Task: estimate the PET-MAD-S 1.6 (machine-learned potential) result for a neutral antimony-on-gallium antisite defect in orthorhombic Hf₅Ga₂Sb (space group Fmmm) (32-site supercell, all Δμ = 0 relative to the elemental phases).
Answer: energy of formation -0.17 eV

Q: What does r²SCAN give for a neutral magnesium-site vacancy in trigonal Mg₂PbF₆ (space group P3̄1m) (27-site supercell, all Δμ = 0 relative to the elemental phases)?
A: The energy of formation is 11.21 eV.

Task: estimate the MS2 result for a neutral calcium-site vacancy in trigonal Ca₂H₃Br (space group P3̄m1) (54-site supercell, all Δμ = 0 relative to the elemental phases) (remark: doubtful: it includes the strain energy of another functional's geometry).
Answer: energy of formation 3.67 eV

Q: What does HSE06+D3(BJ) give for a neutral sulfur-on-selenium antisite defect in orthorhombic W₃VS₆Se₂ (space group Imm2) (24-site supercell, all Δμ = 0 relative to the elemental phases) (remark: doubtful: it includes the strain energy of another functional's geometry)?
A: The energy of formation is -0.50 eV.